DFT results

Formula & System & Theory & Remark & Result \\
\hline
amorphous In-Ga-Zn oxide (In:Ga:Zn = 1:3:2) & O atom (bonded to 2 Ga and 1 Zn; 2.61 Å from the defect) at interstitial H (charge -1; as a hydroxyl; nearest metals Zn at 2.6 Å, In at 2.6 Å, In at 2.7 Å, Ga at 3.0 Å and Ga at 3.1 Å) & r2SCAN meta-GGA & not checked against measurements; a learned potential made the glass; metals trap two of the electrons, and in HSE06 such forms are almost never as stable as charge +1; without the cell's charged background, about 0.2 eV higher per unit of positive charge; with the core hole its sign may differ & initial-state O 1s core-level shift (CLS) from the mean O binding energy in the defect-free film -0.10 eV; O 1s binding energy shift in the initial-state approximation, relative to the same atom without the defect 0.07 eV \\
amorphous In-Ga-Zn oxide (In:Ga:Zn = 5:1:3) & O atom (bonded to 2 In and 1 Zn; 2.33 Å from the defect) at an O vacancy (charge 0; the missing O was bonded to 2 In, 1 Ga and 1 Zn; nearest metals In at 1.6 Å, In at 2.0 Å, Zn at 2.5 Å, Ga at 2.8 Å and Zn at 3.6 Å) & r2SCAN meta-GGA & not checked against measurements; a learned potential made the glass; with the core hole its sign may differ & initial-state O 1s core-level shift (CLS) from the mean O binding energy in the defect-free film -0.38 eV; O 1s binding energy shift in the initial-state approximation, relative to the same atom without the defect 0.38 eV \\
low-density a-InGaZnO$_{4}$ model with ρ = 4.75 g·cm⁻³ & O atom (bonded to 1 In and 2 Ga; 3.91 Å from the defect) at interstitial H (charge +1; as a hydroxyl; nearest metals Ga at 2.5 Å, In at 2.8 Å, In at 2.9 Å, In at 3.0 Å and In at 3.0 Å) & r2SCAN meta-GGA & not checked against measurements; a learned potential made the glass; includes a lasting rearrangement of the glass; without the cell's charged background, about 0.2 eV higher per unit of positive charge; with the core hole its sign may differ & initial-state O 1s core-level shift (CLS) from the mean O binding energy in the defect-free film -0.04 eV; O 1s binding energy shift in the initial-state approximation, relative to the same atom without the defect 0.02 eV \\
amorphous mixed oxide of indium, gallium and zinc in the atomic proportions 1:1:2 & O atom (bonded to 4 Zn; 3.22 Å from the defect) at interstitial H (charge +1; as a hydroxyl; nearest metals Zn at 2.2 Å, Zn at 2.5 Å, Zn at 2.5 Å, In at 2.7 Å and Zn at 3.1 Å) & r2SCAN meta-GGA & not checked against measurements; a learned potential made the glass; without the cell's charged background, about 0.2 eV higher per unit of positive charge; with the core hole its sign may differ & initial-state O 1s core-level shift (CLS) from the mean O binding energy in the defect-free film -0.05 eV; O 1s binding energy shift in the initial-state approximation, relative to the same atom without the defect 0.13 eV \\
amorphous indium-zinc oxide (1:2 In:Zn) & O atom (bonded to 1 In and 3 Zn; 3.94 Å from the defect) at interstitial H (charge -1; as a hydroxyl; nearest metals Zn at 2.5 Å, Zn at 2.5 Å, Zn at 2.6 Å, Zn at 2.6 Å and In at 2.7 Å) & r2SCAN meta-GGA & not checked against measurements; a learned potential made the glass; it may ionize in a larger cell; metals trap two of the electrons, and in HSE06 such forms are almost never as stable as charge +1; without the cell's charged background, about 0.2 eV higher per unit of positive charge; with the core hole its sign may differ & initial-state O 1s core-level shift (CLS) from the mean O binding energy in the defect-free film 0.18 eV; O 1s binding energy shift in the initial-state approximation, relative to the same atom without the defect -0.18 eV \\
amorphous Ga-Zn oxide (Ga:Zn = 1:1) & O atom (bonded to 3 Ga; 3.70 Å from the defect) at an O vacancy (charge +2; the missing O was bonded to 2 Ga and 1 Zn; nearest metals Ga at 1.9 Å, Ga at 2.0 Å, Zn at 2.2 Å, Zn at 3.1 Å and Ga at 3.2 Å) & r2SCAN meta-GGA & not checked against measurements; a learned potential made the glass; without the cell's charged background, about 0.2 eV higher per unit of positive charge; with the core hole its sign may differ & initial-state O 1s core-level shift (CLS) from the mean O binding energy in the defect-free film 0.19 eV; O 1s binding energy shift in the initial-state approximation, relative to the same atom without the defect 0.25 eV \\
amorphous In-Ga-Zn oxide (In:Ga:Zn = 3:1:2) & O atom (bonded to 2 In and 1 Zn; to 2 In and 2 Zn without the defect; 3.07 Å from the defect) at an O vacancy holding one H (charge +1; as H on metal; the missing O was bonded to 3 In and 1 Zn; nearest metals Zn at 1.7 Å, In at 2.2 Å, In at 2.5 Å, In at 2.6 Å and In at 3.4 Å) & r2SCAN meta-GGA & not checked against measurements; a learned potential made the glass; includes a lasting rearrangement of the glass; without the cell's charged background, about 0.2 eV higher per unit of positive charge; with the core hole its sign may differ & initial-state O 1s core-level shift (CLS) from the mean O binding energy in the defect-free film 0.08 eV; O 1s binding energy shift in the initial-state approximation, relative to the same atom without the defect -0.39 eV \\
amorphous indium-zinc oxide (5:1 In:Zn) & O atom (bonded to 3 In and 1 Zn; 3.10 Å from the defect) at an O vacancy (charge +2; the missing O was bonded to 4 In; nearest metals In at 2.1 Å, In at 2.2 Å, In at 2.3 Å, In at 2.3 Å and In at 3.4 Å) & r2SCAN meta-GGA & not checked against measurements; a learned potential made the glass; includes a lasting rearrangement of the glass; without the cell's charged background, about 0.2 eV higher per unit of positive charge; with the core hole its sign may differ & initial-state O 1s core-level shift (CLS) from the mean O binding energy in the defect-free film -0.27 eV; O 1s binding energy shift in the initial-state approximation, relative to the same atom without the defect -0.15 eV \\
amorphous mixed oxide of indium, gallium and zinc in the atomic proportions 4:1:1 & O atom (bonded to 2 In and 2 Zn; to 2 In and 1 Zn without the defect; 3.14 Å from the defect) at interstitial H (charge -1; as a hydroxyl; nearest metals In at 2.6 Å, In at 2.6 Å, Zn at 2.7 Å, In at 2.8 Å and In at 2.8 Å) & r2SCAN meta-GGA & not checked against measurements; a learned potential made the glass; metals trap two of the electrons, and in HSE06 such forms are almost never as stable as charge +1; without the cell's charged background, about 0.2 eV higher per unit of positive charge; with the core hole its sign may differ & initial-state O 1s core-level shift (CLS) from the mean O binding energy in the defect-free film 0.04 eV; O 1s binding energy shift in the initial-state approximation, relative to the same atom without the defect 0.37 eV \\
amorphous indium-zinc oxide (1:3 In:Zn) & O atom (neighbours Zn at 1.95 Å (which has 4 O), Zn at 2.13 Å (4 O), In at 2.18 Å (5 O), In at 2.30 Å (6 O); 2.21 Å from the defect) at an O vacancy (charge +2; the missing O was bonded to 1 In and 4 Zn; nearest metals Zn at 2.0 Å, Zn at 2.0 Å, In at 2.3 Å, Zn at 2.8 Å and Zn at 2.9 Å) & r2SCAN meta-GGA & not checked against measurements; a learned potential made the glass; without the cell's charged background, about 0.2 eV higher per unit of positive charge; with the core hole its sign may differ & initial-state O 1s core-level shift (CLS) from the mean O binding energy in the defect-free film 0.35 eV; O 1s binding energy shift in the initial-state approximation, relative to the same atom without the defect 1.09 eV \\
amorphous mixed oxide of indium, gallium and zinc in the atomic proportions 2:1:3 & O atom (bonded to 1 In and 2 Zn; to 1 In and 3 Zn without the defect; 3.33 Å from the defect) at an O vacancy (charge 0; the missing O was bonded to 1 In and 2 Zn; nearest metals In at 1.2 Å, Zn at 2.3 Å, Zn at 2.4 Å, In at 3.0 Å and Zn at 3.1 Å) & r2SCAN meta-GGA & not checked against measurements; a learned potential made the glass; includes a lasting rearrangement of the glass; with the core hole its sign may differ & initial-state O 1s core-level shift (CLS) from the mean O binding energy in the defect-free film -0.55 eV; O 1s binding energy shift in the initial-state approximation, relative to the same atom without the defect 0.47 eV \\
amorphous form of Ga$_{2}$O$_{3}$ & O atom (bonded to 3 Ga; 2.56 Å from the defect) at an O vacancy holding two H (charge +2; as one H on metal and a hydroxyl; the missing O was bonded to 3 Ga; nearest metals Ga at 1.8 Å, Ga at 1.9 Å, Ga at 2.2 Å, Ga at 2.8 Å and Ga at 2.9 Å) & r2SCAN meta-GGA & not checked against measurements; a learned potential made the glass; without the cell's charged background, about 0.2 eV higher per unit of positive charge; with the core hole its sign may differ & initial-state O 1s core-level shift (CLS) from the mean O binding energy in the defect-free film 0.03 eV; O 1s binding energy shift in the initial-state approximation, relative to the same atom without the defect 0.55 eV \\
amorphous indium-zinc oxide (1:5 In:Zn) & O atom (bonded to 1 In and 3 Zn; 3.91 Å from the defect) at interstitial H (charge +1; as a hydroxyl; nearest metals Zn at 2.5 Å, Zn at 2.5 Å, Zn at 2.5 Å, Zn at 2.6 Å and Zn at 2.7 Å) & r2SCAN meta-GGA & not checked against measurements; a learned potential made the glass; without the cell's charged background, about 0.2 eV higher per unit of positive charge; with the core hole its sign may differ & initial-state O 1s core-level shift (CLS) from the mean O binding energy in the defect-free film 0.12 eV; O 1s binding energy shift in the initial-state approximation, relative to the same atom without the defect 0.11 eV \\
amorphous mixed oxide of indium, gallium and zinc in the atomic proportions 4:2:3 & O atom (bonded to 2 In and 1 Ga; 2.54 Å from the defect) at an O vacancy holding one H (charge -1; as H on metal; the missing O was bonded to 1 In, 1 Ga and 1 Zn; nearest metals Ga at 1.4 Å, In at 1.8 Å, Zn at 2.2 Å, In at 3.2 Å and Zn at 3.3 Å) & r2SCAN meta-GGA & not checked against measurements; a learned potential made the glass; it may ionize in a larger cell; metals trap two of the electrons, and in HSE06 such forms are almost never as stable as charge +1; without the cell's charged background, about 0.2 eV higher per unit of positive charge; with the core hole its sign may differ & initial-state O 1s core-level shift (CLS) from the mean O binding energy in the defect-free film -0.22 eV; O 1s binding energy shift in the initial-state approximation, relative to the same atom without the defect -0.34 eV \\
amorphous mixed oxide of indium, gallium and zinc in the atomic proportions 2:1:2 & O atom (bonded to 1 In, 1 Ga and 2 Zn; 3.54 Å from the defect) at interstitial H (charge -1; as H on metal; nearest metals Zn at 1.8 Å, In at 1.9 Å, Zn at 2.4 Å, In at 3.3 Å and Zn at 3.4 Å) & r2SCAN meta-GGA & not checked against measurements; a learned potential made the glass; usually not the lowest form at this charge; without the cell's charged background, about 0.2 eV higher per unit of positive charge; with the core hole its sign may differ & initial-state O 1s core-level shift (CLS) from the mean O binding energy in the defect-free film 0.16 eV; O 1s binding energy shift in the initial-state approximation, relative to the same atom without the defect -0.04 eV \\
amorphous mixed oxide of indium, gallium and zinc in the atomic proportions 2:2:1 & O atom (bonded to 1 In, 1 Ga and 1 Zn; 2.95 Å from the defect) at interstitial H (charge -1; as a hydroxyl; nearest metals Zn at 2.2 Å, In at 2.5 Å, In at 2.6 Å, Ga at 2.7 Å and Zn at 2.7 Å) & r2SCAN meta-GGA & not checked against measurements; a learned potential made the glass; metals trap two of the electrons, and in HSE06 such forms are almost never as stable as charge +1; includes a lasting rearrangement of the glass; without the cell's charged background, about 0.2 eV higher per unit of positive charge; with the core hole its sign may differ & initial-state O 1s core-level shift (CLS) from the mean O binding energy in the defect-free film -0.17 eV; O 1s binding energy shift in the initial-state approximation, relative to the same atom without the defect 0.10 eV \\
amorphous mixed oxide of indium, gallium and zinc in the atomic proportions 3:1:1 & O atom (bonded to 2 In and 2 Ga; 3.61 Å from the defect) at interstitial H (charge +1; as a hydroxyl; nearest metals In at 2.4 Å, In at 2.5 Å, In at 2.6 Å, Ga at 3.1 Å and In at 3.1 Å) & r2SCAN meta-GGA & not checked against measurements; a learned potential made the glass; without the cell's charged background, about 0.2 eV higher per unit of positive charge; with the core hole its sign may differ & initial-state O 1s core-level shift (CLS) from the mean O binding energy in the defect-free film 0.42 eV; O 1s binding energy shift in the initial-state approximation, relative to the same atom without the defect 0.06 eV \\
amorphous In-Ga-Zn oxide (In:Ga:Zn = 1:4:1) & O atom (bonded to 3 Ga; 2.66 Å from the defect) at interstitial H (charge -1; as H on metal; nearest metals Ga at 1.6 Å, Ga at 2.2 Å, Ga at 3.2 Å, Ga at 3.3 Å and In at 3.4 Å) & r2SCAN meta-GGA & not checked against measurements; a learned potential made the glass; usually not the lowest form at this charge; includes a lasting rearrangement of the glass; without the cell's charged background, about 0.2 eV higher per unit of positive charge; with the core hole its sign may differ & initial-state O 1s core-level shift (CLS) from the mean O binding energy in the defect-free film -0.45 eV; O 1s binding energy shift in the initial-state approximation, relative to the same atom without the defect 0.09 eV \\
amorphous mixed oxide of indium, gallium and zinc in the atomic proportions 1:3:6 & O atom (neighbours Ga at 1.92 Å (which has 4 O), Zn at 2.02 Å (4 O), Zn at 2.02 Å (4 O), Zn at 2.11 Å (4 O); 2.99 Å from the defect) at interstitial H (charge -1; as H on metal; nearest metals Zn at 1.6 Å, Zn at 1.7 Å, Ga at 2.3 Å, Zn at 2.9 Å and Zn at 3.0 Å) & r2SCAN meta-GGA & not checked against measurements; a learned potential made the glass; usually not the lowest form at this charge; without the cell's charged background, about 0.2 eV higher per unit of positive charge; with the core hole its sign may differ & initial-state O 1s core-level shift (CLS) from the mean O binding energy in the defect-free film 0.40 eV; O 1s binding energy shift in the initial-state approximation, relative to the same atom without the defect 0.24 eV \\
amorphous mixed oxide of indium, gallium and zinc in the atomic proportions 5:1:6 & O atom (bonded to 2 In and 1 Zn; to 2 In and 2 Zn without the defect; 3.36 Å from the defect) at an O vacancy (charge 0; the missing O was bonded to 1 In and 3 Zn; nearest metals In at 1.5 Å, Zn at 1.5 Å, Zn at 2.4 Å, Zn at 2.9 Å and In at 3.5 Å) & r2SCAN meta-GGA & not checked against measurements; a learned potential made the glass; it may ionize in a larger cell; with the core hole its sign may differ & initial-state O 1s core-level shift (CLS) from the mean O binding energy in the defect-free film -0.53 eV; O 1s binding energy shift in the initial-state approximation, relative to the same atom without the defect -0.38 eV \\
amorphous In-Ga-Zn oxide (In:Ga:Zn = 1:1:4) & O atom (bonded to 1 In and 3 Zn; 3.50 Å from the defect) at an O vacancy holding two H (charge +2; as one H on metal and a hydroxyl; the missing O was bonded to 2 Ga and 1 Zn; nearest metals Ga at 1.8 Å, Zn at 1.9 Å, Ga at 2.0 Å, Ga at 3.2 Å and Ga at 3.4 Å) & r2SCAN meta-GGA & not checked against measurements; a learned potential made the glass; without the cell's charged background, about 0.2 eV higher per unit of positive charge; with the core hole its sign may differ & initial-state O 1s core-level shift (CLS) from the mean O binding energy in the defect-free film -0.06 eV; O 1s binding energy shift in the initial-state approximation, relative to the same atom without the defect 0.17 eV \\
amorphous mixed oxide of indium, gallium and zinc in the atomic proportions 2:3:1 & O atom (bonded to 2 In, 1 Ga and 1 Zn; 3.08 Å from the defect) at interstitial H (charge +1; as a hydroxyl; nearest metals Ga at 2.4 Å, Ga at 2.7 Å, In at 2.7 Å, Zn at 2.8 Å and Ga at 2.9 Å) & r2SCAN meta-GGA & not checked against measurements; a learned potential made the glass; without the cell's charged background, about 0.2 eV higher per unit of positive charge; with the core hole its sign may differ & initial-state O 1s core-level shift (CLS) from the mean O binding energy in the defect-free film 0.54 eV; O 1s binding energy shift in the initial-state approximation, relative to the same atom without the defect -0.01 eV \\
amorphous mixed oxide of indium, gallium and zinc in the atomic proportions 10:1:1 & O atom (neighbours In at 2.11 Å (which has 5 O), In at 2.15 Å (5 O), In at 2.18 Å (6 O), In at 2.35 Å (6 O)), pristine, quenched model 4 & r2SCAN meta-GGA & not checked against measurements; a learned potential made the glass & initial-state O 1s core-level shift (CLS) from the mean O binding energy in the defect-free film -0.40 eV \\
amorphous mixed oxide of indium, gallium and zinc in the atomic proportions 3:2:1 & O atom (bonded to 3 In and 1 Ga; 2.74 Å from the defect) at interstitial H (charge +1; as a hydroxyl; nearest metals Ga at 2.4 Å, In at 2.6 Å, Zn at 2.6 Å, Ga at 2.8 Å and In at 3.1 Å) & r2SCAN meta-GGA & not checked against measurements; a learned potential made the glass; without the cell's charged background, about 0.2 eV higher per unit of positive charge; with the core hole its sign may differ & initial-state O 1s core-level shift (CLS) from the mean O binding energy in the defect-free film -0.10 eV; O 1s binding energy shift in the initial-state approximation, relative to the same atom without the defect 0.05 eV \\